Computed values

Meep, on r2SCAN gives Al3FeMg3Ge2 (P-62m) a wire-grid polarizer extinction ratio at 248 nm of 25.3 dB and a transmission of the wire grid at 248 nm of 60 %.

r2SCAN+rVV10 predicts that PbCa3S4 (R-3m) has a V/N of 23.7 A^3/atom.

r2SCAN, with a whole hole predicts that orthorhombic lanthanum indate (element: O, hole: whole) has an O K-edge E_0 (first inflection, FCH) of 531.9 eV, a photon energy of the first O K-edge NEXAFS peak (FCH) of 532.5 eV, a σ_abs at the first O K-edge XAS peak (FCH) of 1.139 Mb and an O K-edge XAS energy at maximum intensity, E_max (FCH) of 532.5 eV.

PBEsol, with HSE06's band energies gives BaCaSn (Pnma) a hole mobility along the highest-mobility axis (full matrix elements) of 60 cm2/V·s, an abs(S) at n_h = 10¹⁸ cm⁻³ (same model) of 520 μV K⁻¹, a hole density-of-states effective mass (HSE06 bands) of 1.59 m₀, an electron weighted mobility μ_w (mobility × DOS mass^(3/2)) of 57 cm2/V·s, a product of the hole mobility and the 3/2 power of the relative DOS effective mass of 80 cm2/V·s and an ambipolar electron-hole mobility of 68.6 cm2/V·s.

r2SCAN gives Sc2SiSe (Cmcm) a ρ(300 K) for 8 nm × 8 nm wire (r2SCAN, SOC-corrected where applicable) of 33.0 μΩ·cm, a Drude momentum relaxation time of electrons at 300 K in r2SCAN, with any spin-orbit coupling correction included of 16.3 fs, a r2SCAN Ziman electron-phonon resistivity at 77 K, SOC-corrected where applicable of 3.68 μΩ·cm, a plasma energy ħω_p (r2SCAN) of 3.00 eV, a phonon-limited TCR at 300 K (r2SCAN, including any SOC correction) of 0.387 % per K and a resistivity anisotropy ρ_max/ρ_min (r2SCAN, with any spin-orbit correction) of 3.32.

r2SCAN gives Zr2N (P42/mnm) a mean imaginary relative permittivity ε″ due to interband transitions in the 800–2500 nm range of 23.1, a volume-normalized absorption cross-section of a small spherical particle in water, averaged over λ = 700–1350 nm of 7.7 μm² per μm³ and a volume-normalized absorption cross-section of a small spherical particle in water, averaged over λ = 400–700 nm of 16.4 μm² per μm³.

Boltzmann equation in the hybrid HSE06 gives CaFeO2 (P-421m) (remark: without scattering by spins) a HSE06 Boltzmann-transport lattice thermal conductivity anisotropy (highest/lowest direction) at 300 K of 1.58, a lattice thermal conductivity along the least conductive direction at 300 K (BTE, HSE06) of 5.92 W m⁻¹ K⁻¹ and a HSE06 lattice thermal conductivity κ_lat at 300 K, averaged over x, y and z of 8.2 W m⁻¹ K⁻¹.

isotropic Eliashberg theory in r2SCAN predicts that In3Mg2Y (P4/mmm) (spin-orbit: if heavy) has an isotropic Eliashberg T_c of 0.2 K.

r2SCAN predicts that a (0001)-oriented surface of keithconnite (Pd20Te7) has a surface energy σ of 0.85 J/m².

r2SCAN+U predicts that UFeSr2O6 (P21/c) has a calculated bandgap energy of 0.89 eV.

Boltzmann equation in r2SCAN gives brownmillerite barium indate an off-diagonal share of the lattice thermal conductivity at 300 K from r2SCAN Boltzmann transport of 13.32 %, a r2SCAN anisotropy ratio (max/min) of the lattice thermal conductivity κ_L at 300 K of 1.12, a r2SCAN phonon thermal conductivity κ_ph in the direction of poorest heat conduction at 300 K of 2.64 W m⁻¹ K⁻¹, a mean phonon Γ/ω (r2SCAN, 300 K) of 3.3 % and a κ_l,avg (300 K, phonon BTE, r2SCAN) of 2.78 W m⁻¹ K⁻¹.

G0W0@r2SCAN predicts that RhBi2 (P21/c) has an excited-electron lifetime at 2 eV from one-shot GW of 10.8 fs, a single-shot GW inelastic MFP of excited electrons at 2 eV of 5.8 nm, a single-shot GW inelastic MFP of excited electrons at 5 eV of 1.2 nm, a G0W0 quasiparticle lifetime of holes 2 eV below the Fermi level of 10.5 fs and a hole λ_inel (2 eV, G₀W₀) of 1.9 nm.

phonons at Γ and the response to a field (r2SCAN+rVV10) predicts that Sn2SeS (Pmc21) (temperature: 600, bands: hse06, carriers: electrons, doping: 19) has a static dielectric constant used in AMSET of 30.0 and an effective polar-optical-phonon (POP) energy of 25 meV.

r2SCAN gives InNa3O3 (P-1) a calculated bandgap energy of 2.08 eV.

r2SCAN gives Tb2H4Se (R-3m) (remark: 4f moments left out) a magnetic moment per atom of 0.00 μB/atom.

r2SCAN, with independent particles predicts that InTiAu2 (Fm-3m) has an Im(ñ) of the film at 365 nm of 2.48 and a n_film(365 nm) of 2.63.

HSE06+D3 predicts that Cu2Se3 (Fdd2) has a calculated bandgap energy of 0.00 eV.

r2SCAN+rVV10 predicts that CuAg2AsS4 (Pc) has a mass density of 4.85 g/cm³, an E_compound − E_competing phases of 21 meV atom⁻¹ and a crystal binding energy relative to isolated atoms of 3.41 eV per atom.

HSE06 predicts that CuNaO (I4/mmm) has a heat of formation of -1.04 eV per atom.

r2SCAN predicts that tribarium tungstate (Ba3WO6) (Fm-3m) has a magnetic moment per atom of 0.00 μB/atom.

rev-vdW-DF2 gives RhKAs (P4/nmm) a V/N of 27.4 A^3/atom.

r2SCAN predicts that MgBa3Si8(10-10) surface (R32) has an E_vac − E_F of 3.24 eV.

r2SCAN predicts that MoTa8(110) surface (I4/mmm) has an E_vac − E_F of 4.84 eV.

r2SCAN predicts that BeCd4Te5 (I-4) has a modulus of elasticity in shear of 18 GPa and a Young's modulus of 46 GPa.

r2SCAN predicts that InAuCa (Pnma) has a heat of formation of -0.77 eV per atom.

r2SCAN predicts that Ti2NaN3 (I4/mmm) has a calculated bandgap energy of 1.09 eV.

r2SCAN gives silver sulfide (Ag2S) (Cmcm) an ε_inf of 9.06.

r2SCAN+rVV10 gives iron thiogallate (FeGa2S4) (P-3m1) a modulus of elasticity in shear of 24 GPa and a Young's modulus of 61 GPa.

r2SCAN gives Ba2Ga3Sn (Fmmm) an incompressibility of 42 GPa.

r2SCAN gives Heusler SnNi2Mg a mass density of 7.58 g/cm³, an E_compound − E_competing phases of 14 meV atom⁻¹, a crystal binding energy relative to isolated atoms of 3.80 eV per atom and a N(E_F) of 0.48 per eV per atom.

r2SCAN+U predicts that Fe2Bi5O12 (C2/m) has a heat of formation of -1.33 eV per atom.

r2SCAN gives Nb6Si5 (Ibam) a magnetic moment per atom of 0.00 μB/atom.